{"compound": "Sc₅S₇", "space_group": "C2/m", "system": "Fᵢ defect", "method": "r²SCAN", "binding energy of a single interstitial F atom [eV]": 3.55, "change in cell volume induced by one extra fluorine atom [Å³]": 10.8, "net cell magnetic moment change ΔM for one added F atom [Bohr magnetons]": 0.00}
{"compound": "CoNiSi₄", "space_group": "P4/mmm", "system": "Fᵢ defect", "method": "GGA-PBEsol", "binding energy of a single interstitial F atom [eV]": -0.31, "change in cell volume induced by one extra fluorine atom [Å³]": 7.5, "net cell magnetic moment change ΔM for one added F atom [Bohr magnetons]": 0.00}
{"compound": "Zr₂InN MAX phase", "system": "Fᵢ defect", "method": "GGA-PBEsol", "binding energy of a single interstitial F atom [eV]": 2.29, "change in cell volume induced by one extra fluorine atom [Å³]": 8.7, "net cell magnetic moment change ΔM for one added F atom [Bohr magnetons]": 0.00}
{"compound": "LaNi₄Si", "space_group": "Cmmm", "system": "Fᵢ defect", "method": "r²SCAN", "binding energy of a single interstitial F atom [eV]": 2.49, "change in cell volume induced by one extra fluorine atom [Å³]": 8.7, "net cell magnetic moment change ΔM for one added F atom [Bohr magnetons]": 0.00}
{"compound": "Ti₂CN", "space_group": "R3̄m", "system": "Fᵢ defect", "method": "r²SCAN", "binding energy of a single interstitial F atom [eV]": -1.74, "change in cell volume induced by one extra fluorine atom [Å³]": 12.8, "net cell magnetic moment change ΔM for one added F atom [Bohr magnetons]": 0.00}
{"compound": "La₈Ge₅Bi", "space_group": "I4̄", "system": "Fᵢ defect", "method": "r²SCAN", "binding energy of a single interstitial F atom [eV]": 4.91, "change in cell volume induced by one extra fluorine atom [Å³]": 15.2, "net cell magnetic moment change ΔM for one added F atom [Bohr magnetons]": 1.13}
{"compound": "hexagonal magnesium boron nitride", "system": "Fᵢ defect", "method": "r²SCAN", "remark": "may include the filling of a band", "binding energy of a single interstitial F atom [eV]": 2.19}
{"compound": "Y₃TaN₄", "space_group": "Cmmm", "system": "Fᵢ defect", "method": "r²SCAN", "binding energy of a single interstitial F atom [eV]": 2.58, "change in cell volume induced by one extra fluorine atom [Å³]": 12.6, "net cell magnetic moment change ΔM for one added F atom [Bohr magnetons]": 0.00}